Simulation summary

According to DFT-LDA, trigonal SnHf3S7Se [#156] has an enthalpy of formation of -1.36 eV atom⁻¹.

According to PET-OMat-S (machine-learned potential), Sr3Ga [P4/mmm] has a volume of 42.0 Å³/atom.

According to PET-OMat-S (machine-learned potential), rhombohedral Si3Ge6C [#160] (+1% strain applied along the [0001] axis) has a total energy per atom referenced to zero strain of 0.979 meV per atom and a uniaxial stress (tension positive) of 1.539 GPa.

At the DFT (PBEsol) level, orthorhombic Zn2NiCa2 [#71] shows a calculated electronic band gap of 0.00 eV.

At the HSE12s level, HfZrVSe6 [R3] (on the lattice of HfZrVS6) shows a calculated electronic band gap of 0.00 eV.

According to optB86b-vdW, beta-dichromium nitride (-2.4% strain applied along the [0001] axis) has an average DOS within approximately ±0.2 eV of the Fermi level of 1.019 states/eV per atom.

According to PET-OMat-S (machine-learned potential), orthorhombic AlNaSTe [#24] has a volume of 28.2 Å³/atom.

According to WC, Ti2PdCuGa4 [Amm2] (on the lattice of Ti2PdAuGa4) has a calculated electronic band gap of 0.00 eV.

At the r2SCAN0 level, tetragonal silver gallium telluride (AgGaTe2) [#122] (biaxially strained by +1% in the (001) plane) shows a calculated electronic band gap of 1.99 eV. Experiment gives unstrained AgGaTe2 (chalcopyrite, I-42d) a band gap of 1.32 eV (298 K, direct).

According to r2SCAN meta-GGA, Sc3CoMn2 [P4/mmm] has an average DOS within approximately ±0.2 eV of the Fermi level of 0.891 states/eV per atom, a spin polarisation of the electronic states near the Fermi level of -39.45 % and a maximum local spin moment of 3.217 μB.

At the vdW-DF-C09 level, Al2Ti5C3 MAX phase (remark: doubtful) shows an average DOS within approximately ±0.2 eV of the Fermi level of 0.312 states/eV per atom.

At the DFT (PBEsol) level, ScIr2Ga4 [R-3m] shows an incompressibility of 154 GPa.